Calculated properties

compound	symmetry	case	method	formation energy [eV/atom]
NiZr12Sn3O32	I-42m	no spin	r2SCAN	-3.1